DFT results

PET-OMAD-S+D3(BJ) (machine-learned potential) run on Hg2STe (space group P1) finished: energy of mixing from HgTe and HgS in the P3221 structure = 30.47 meV/atom